DFT results

With r2SCAN on r2SCAN+rVV10 geometries, we obtain for the reaction Si-N + NH3 → Si-NH2 + H-N of one molecule with one Si-N bond in a-Si2N2O (one site picked for a low product, d(Si–N) = 1.87 Å, CN(attacked Si) = 1 O + 3 N, CN(leaving N) = 3 Si, ∠Si–N–Si = 89° and 153° to this bond) (remark: the same calculation in r2SCAN+rVV10 missed its lab check on reaction energies; a learned potential made the glass) an energy of reaction from the separated gas molecule and glass, negative when energetically favored of -0.86 eV.

With r2SCAN ΔSCF, we obtain for a Ga atom (with a share of the trapped electrons; neighbours O at 1.87 and 1.91 Å; H at 1.66 Å; nearest metal Ga at 2.41 Å; 1.66 Å from the defect) at an O vacancy holding one H (charge -1; as H on metal; the missing O was bonded to 4 Ga; nearest metals Ga at 1.9 Å, Ga at 2.1 Å, Ga at 2.2 Å, Ga at 2.3 Å and Ga at 3.2 Å) in amorphous Ga2O3 (remark: not checked against measurements; a learned potential made the glass; metals trap two of the electrons, and in HSE06 such forms are almost never as stable as charge +1; without the cell's charged background, about 0.2 eV higher per unit of positive charge) a Ga 2p BE shift vs. mean Ga BE of the defect-free film of -0.42 eV.

With r2SCAN on r2SCAN+rVV10 geometries, we obtain for a surface Hf atom (bonded to 6 O, and to O of the adsorbate; 3.8 Å below the adsorbate-free surface's top heavy atom) beside reacted MoO2Cl2 (split into ClMoO2 (on Hf and O) and Cl (on Hf)) on a-HfO2 (6.7 F/nm²) (surface concentration Γ = 0.84 nm⁻²) (remark: one small patch, and a learned potential made the glass; the surface is metastable, as it has a lower form; other products may be lower) a ground-state Bader charge of Hf of 2.63 e and a Bader charge of Hf with the core hole (hole charge included) of 2.78 e.

With r2SCAN ΔSCF, we obtain for an O atom (neighbours Ga at 1.84 Å (which has 4 O), In at 2.08 Å (5 O), In at 2.14 Å (5 O), Zn at 2.32 Å (5 O); 2.85 Å from the defect) at an O vacancy holding two H (charge 0; as two H on metals; the missing O was bonded to 2 In, 1 Ga and 1 Zn; nearest metals Ga at 2.0 Å, In at 2.4 Å, Zn at 2.4 Å, In at 2.5 Å and In at 3.2 Å) in amorphous phase of In-Ga-Zn-O with 4:1:1 cation stoichiometry (remark: not checked against measurements; a learned potential made the glass) an O 1s BE shift vs. mean O BE of the defect-free film of 0.76 eV.